crystal & symmetry & method & plasma frequency [eV] & rms Fermi velocity [×10⁵ m/s] & resistivity times mean free path [×10⁻¹⁶ Ω m²] & lowest plasma frequency [eV] & highest plasma frequency [eV] & resistivity times mean free path along best axis [×10⁻¹⁶ Ω m²] \\
\hline
orthorhombic Zr₃GeP & Cmcm & r2SCAN meta-GGA & 2.61 & 2.83 & 21.9 & 2.17 & 3.25 & 14.8 \\
tetragonal Sc₂IrPd & P4/mmm & r2SCAN meta-GGA & 5.27 & 6.21 & 12.0 & 4.35 & 6.74 & 8.13 \\
hexagonal LaRhPt & P-6m2 & r2SCAN meta-GGA & 1.65 & 3.89 & 81.6 & 1.55 & 1.82 & 71.4 \\
LaNi2Ga3 & P6/mmm & r2SCAN meta-GGA & 5.16 & 5.54 & 11.0 & 4.86 & 5.30 & 10.3 \\